When one Cu adatom on the Al(111) surface biaxially compressed by 3% is calculated with r²SCAN+rVV10 (remark: not checked against measurements), the lowest hopping diffusion barrier is 0.044 eV and the surface exchange barrier is 0.544 eV. When one Mg adatom on H-terminated Ru(0001) with H in every fcc hollow is calculated with RPBE (remark: the same calculation in r2SCAN+rVV10 missed its lab check on barriers), the lowest hopping diffusion barrier is 0.299 eV. We ran RPBE on a H adatom on Zr(0001) (remark: the same calculation in r2SCAN+rVV10 missed its lab check on barriers; the program warned about an electronic state; the slab's magnetism may be an artefact) and found that its lowest hopping diffusion barrier is 0.275 eV. When a single Pt adatom on Pt(111) with 1/4 ML of adsorbed Cl is calculated with RPBE (remark: not checked against measurements; the search for paths was incomplete; the adatom is metastable, as it's lower once it enters or rearranges the surface; it may sink or react before it hops; a saddle lies slightly off the traced path; the clean slab's structure differs between functionals; the added element's arrangement is assumed), the lowest hopping diffusion barrier is 0.674 eV. We ran RPBE on a F adatom on Ir(110) (remark: the same calculation in r2SCAN+rVV10 missed its lab check on barriers) and found that its lowest hopping diffusion barrier is 0.266 eV and its adatom migration barrier for hopping in the second most favorable direction is 0.365 eV. We ran HSE06//r²SCAN+rVV10 on an isolated O adatom on single-layer MoTe2 (remark: the same calculation in r2SCAN+rVV10 missed its lab check on barriers) and found that its lowest hopping diffusion barrier is 1.050 eV. We ran RPBE on a single Ge adatom on bare CoSi2(111), ending in a Si-Co-Si trilayer (remark: the same calculation in r2SCAN+rVV10 missed its lab check on barriers) and found that its lowest hopping diffusion barrier is 0.662 eV. We ran PBEsol on an isolated Co adatom on Cu(111) with 25% Pt in the top layer (remark: not checked against measurements; the added element's arrangement is assumed) and found that its lowest hopping diffusion barrier is 0.241 eV.